Computed values

Q: What does r²SCAN give for MnCuSb (space group F-43m)?
A: The density of electronic states at ε<sub>F</sub> is 0.091 per eV per atom.

Task: estimate the r²SCAN result for Li2LaTa2O7 (space group I4/mmm).
Answer: density of electronic states at ε<sub>F</sub> 0.11 per eV per atom

Task: estimate the r2SCAN+rVV10 result for Sc5 Te8 (space group C2/m).
Answer: density of electronic states at ε<sub>F</sub> 0.28 per eV per atom

Q: What does r²SCAN give for N5 O1 Ti6 (space group C2/m)?
A: The density of electronic states at ε<sub>F</sub> is 0.49 per eV per atom.

Task: estimate the r²SCAN result for Co2As (space group Fm-3m).
Answer: density of electronic states at ε<sub>F</sub> 0.51 per eV per atom

Q: What does r²SCAN give for Ba2 Ga1 Ge4 Ir4 (space group Cmcm)?
A: The density of electronic states at ε<sub>F</sub> is 0.32 per eV per atom.

Q: What does r²SCAN give for Zr2RhGe (space group Pmc21)?
A: The density of electronic states at ε<sub>F</sub> is 0.81 per eV per atom.

Task: estimate the r2SCAN+U result for F11 Np2 U1 (space group Ibam).
Answer: density of electronic states at ε<sub>F</sub> 0.37 per eV per atom

Task: estimate the r²SCAN result for Mg8 Sn1 (space group I4/mmm).
Answer: density of electronic states at ε<sub>F</sub> 0.38 per eV per atom

Task: estimate the r²SCAN result for Nb6 Sc1 Sn5 (space group R-3m).
Answer: density of electronic states at ε<sub>F</sub> 0.37 per eV per atom

Task: estimate the r²SCAN result for Co3 Cu1 Sb12 (space group R-3).
Answer: density of electronic states at ε<sub>F</sub> 0.28 per eV per atom

Task: estimate the r²SCAN result for Cu2 In1 Pt8 (space group C2/m).
Answer: density of electronic states at ε<sub>F</sub> 0.70 per eV per atom